formula, system, functional, remark, "Ge 3d5/2 core-level binding energy (CLBE, from the surface's pre-adsorption vacuum level, aligned to one measured peak) [eV]", Ge 3d5/2 core-level shift with respect to the substrate line [eV], "Ge 3d5/2 XPS shift due to initial-state effects, measured from the substrate's own peak [eV]", screening component of the substrate-referenced germanium 3d5/2 binding-energy shift [eV]
"bare Ge(100), with buckled dimers (p(2×2))", "surface Ge atom (bonded to 3 Ge, and to N of the adsorbate; 0.7 Å below the adsorbate-free surface's top heavy atom; one of 2 alike) beside the adsorbed product of the step N2H4 → NHNH2* + H* (N2H4 dissociates at a bond to H), coverage 0.78 per nm²", r2SCAN ΔSCF on r2SCAN+rVV10 geometries, a 3p hole stands in for the 3d one; the product may have lower forms, 34.22, 0.42, 0.27, 0.15
"dimerized (100) face of Si₀.₅Ge₀.₅, each dimer carrying OH on its silicon atom and H on its germanium atom, with the OH groups zigzagging from side to side along the row", "surface Ge atom (bonded to H and 2 Ge, and to Zn of the adsorbate; 1.4 Å below the adsorbate-free surface's top heavy atom) beside reacted ZnEt2 (split into C2H5Zn (on Ge and O) and C2H5 (on Si)), coverage 0.82 × 10¹⁴ cm⁻²", r2SCAN ΔSCF on r2SCAN+rVV10 geometries, "its lab check passed, but had no case like this; one random arrangement of the alloy; a 3p hole stands in for the 3d one; other products may be lower", 33.26, -0.06, -0.26, 0.20